According to r2SCAN, a Ga atom (bonded to 5 O; to 4 O without the defect; 2.25 Å from the defect) at interstitial H (charge -1; as a hydroxyl; nearest metals Ga at 2.2 Å, Zn at 2.4 Å, Ga at 2.4 Å, In at 2.9 Å and Ga at 3.0 Å) in InGaZnO4 with an amorphous structure (remark: such values missed their lab check; a learned potential made the glass; metals trap two of the electrons, and in HSE06 such forms are almost never as stable as charge +1; includes a lasting rearrangement of the glass) has a quadrupole coupling C_Q of ⁷¹Ga of 17.2 MHz and a field-gradient asymmetry η of 0.56.
At the r2SCAN level, a Ga atom (bonded to 5 O; 3.16 Å from the defect) at an O vacancy holding one H (charge -1; as H on metal; the missing O was bonded to 3 Ga; nearest metals Ga at 1.6 Å, Ga at 1.6 Å, Ga at 2.1 Å, Ga at 3.3 Å and Ga at 3.4 Å) in Ga2O3 with an amorphous structure (remark: such values missed their lab check; a learned potential made the glass; metals trap two of the electrons, and in HSE06 such forms are almost never as stable as charge +1) shows a quadrupole coupling C_Q of ⁷¹Ga of 20.0 MHz and a field-gradient asymmetry η of 0.85.
According to r2SCAN, a Ga atom (neighbours O at 1.79, 1.84 and 1.90 Å; H at 1.64 Å; nearest metal Ga at 3.00 Å; 1.64 Å from the defect) at an O vacancy holding one H (charge +1; as H on metal; the missing O was bonded to 3 Ga; nearest metals Ga at 1.8 Å, Ga at 2.0 Å, Ga at 2.3 Å, Ga at 3.3 Å and Zn at 3.4 Å) in amorphous Ga-Zn oxide (Ga:Zn = 2:1) (remark: such values missed their lab check; a learned potential made the glass) has a quadrupole coupling C_Q of ⁷¹Ga of 20.5 MHz and a field-gradient asymmetry η of 0.38.
At the LAK on r²SCAN geometries level, a Ga atom (bonded to 4 O; 3.82 Å from the defect) at interstitial H (charge -1; as a hydroxyl; nearest metals Ga at 2.4 Å, Zn at 2.5 Å, Zn at 2.5 Å, Ga at 2.8 Å and In at 3.0 Å) in amorphous multicomponent oxide with In, Ga and Zn cations in a mole ratio of 1:4:1 (remark: such values missed their lab check; a learned potential made the glass; it may ionize in a larger cell; metals trap two of the electrons, and in HSE06 such forms are almost never as stable as charge +1) shows a quadrupole coupling C_Q of ⁷¹Ga of -17.5 MHz.
At the r2SCAN level, a Ga atom (bonded to 4 O at 1.84 to 1.87 Å) (the higher in coupling of 2 such) in amorphous Ga-Zn oxide (Ga:Zn = 5:1) (defect-free, quenched sample 2) (remark: such values missed their lab check; a learned potential made the glass) shows a quadrupole coupling C_Q of ⁷¹Ga of 13.3 MHz and a field-gradient asymmetry η of 0.09.
According to LAK on r²SCAN geometries, a Ga atom (bonded to 5 O; 2.27 Å from the defect) at interstitial H (charge +1; as a hydroxyl; nearest metals Ga at 2.3 Å, Ga at 2.4 Å, Ga at 2.5 Å, In at 3.1 Å and In at 3.2 Å) in amorphous indium gallium oxide with an atomic In:Ga ratio of 1:5 (remark: such values missed their lab check; a learned potential made the glass) has a quadrupole coupling C_Q of ⁷¹Ga of -27.6 MHz.
According to LAK on r²SCAN geometries, a Ga atom (bonded to 4 O; 3.19 Å from the defect) at an O vacancy (charge 0; the missing O was bonded to 1 In and 2 Ga; nearest metals Ga at 1.6 Å, Ga at 1.9 Å, In at 2.0 Å, Ga at 3.2 Å and In at 3.2 Å) in amorphous In-Ga oxide (In:Ga = 3:1) (remark: such values missed their lab check; a learned potential made the glass) has a quadrupole coupling C_Q of ⁷¹Ga of 17.3 MHz.
At the HSE06 on r²SCAN geometries level, a Ga atom (bonded to 4 O; 3.93 Å from the defect) at an O vacancy holding one H (charge -1; as H on metal; the missing O was bonded to 3 Ga; nearest metals Ga at 1.6 Å, Ga at 1.8 Å, Ga at 2.1 Å, Ga at 3.4 Å and Ga at 3.6 Å) in amorphous multicomponent oxide with In, Ga and Zn cations in a mole ratio of 1:3:2 (remark: such values missed their lab check; a learned potential made the glass; metals trap two of the electrons, and in HSE06 such forms are almost never as stable as charge +1) shows a quadrupole coupling C_Q of ⁷¹Ga of 13.3 MHz.